Within HSE, CdSb2S4 in C2/m is found to have a calculated band gap of 2.1 eV.

Rb2InAlF6 in No. 225 was studied in HSE, where its calculated band gap equals 5.2 eV.

wurtzite CdO in No. 186 was studied in HSE, where its calculated band gap equals 1.1 eV. Measurements on CdO (Fm-3m) find an optical gap of 2.2 eV.

KClO4 in No. 62 was studied in r²SCAN, where its calculated band gap equals 6.7 eV. Measurements on it find a band gap of 6.0 eV (approximate value).

Within DD-r²SCANH with spin-orbit coupling, Pb4La2O7 in P-1 is found to have a calculated band gap of 3.7 eV.

MgGa2SnN4 in No. 31 was studied in G0W0 with spin-orbit coupling, where its calculated band gap equals 2.9 eV.

Within r²SCAN, Pr6P5 in No. 12 (remark: 4f levels left out) is found to have a calculated band gap of 0.0 eV.

HfMoSb4 in Cm was studied in HSE, where its calculated band gap equals 0.0 eV.

Li2Ga2GeS6 in Fdd2 was studied in DD-RSH-CAM with spin-orbit coupling, where its calculated band gap equals 4.6 eV. As measured, it has a band gap of 3.36 eV (orthorhombic, approximate).

Within r²SCAN, Tb2MgGe2 in No. 127 (remark: 4f levels left out) is found to have a calculated band gap of 0.0 eV.

Within G0W0 with spin-orbit coupling, Sr3Ge2O7 in I4/mmm is found to have a calculated band gap of 4.0 eV.

Within HSE06+D3, Na6WN4 in No. 137 is found to have a calculated band gap of 2.7 eV.

SnBi in No. 119 was studied in r²SCAN+rVV10, where its calculated band gap equals 0.0 eV.

Sc4In2O9 in No. 2 was studied in HSE, where its calculated band gap equals 5.1 eV.

YAlTeO6 in No. 163 was studied in G0W0 with spin-orbit coupling, where its calculated band gap equals 6.6 eV.

Within DD-r²SCANH with spin-orbit coupling, chalcopyrite AgAlTe2 is found to have a calculated band gap of 2.2 eV. In experiments on it, the band gap is 2.27 eV.

NaInSn2 in No. 19 was studied in HSE, where its calculated band gap equals 0.6 eV.

HfZr2C2 in No. 15 was studied in r²SCAN, where its calculated band gap equals 0.0 eV.

Ag2HgGeTeSe3 in No. 8 was studied in HSE06 with spin-orbit coupling, where its calculated band gap equals 0.3 eV.

Within HSE, BaHo2PdO5 in P4/mbm (remark: 4f levels left out) is found to have a calculated band gap of 3.9 eV.

GeV2O6 in No. 2 was studied in r²SCAN+U, where its calculated band gap equals 0.5 eV.

Within r²SCAN, Fe8Ni in No. 139 is found to have a calculated band gap of 0.0 eV.

Ac2Be2O5 in C2/c was studied in HSE, where its calculated band gap equals 5.9 eV.

Tb2Se3 in Pnma was studied in r²SCAN (remark: 4f levels left out), where its calculated band gap equals 0.6 eV.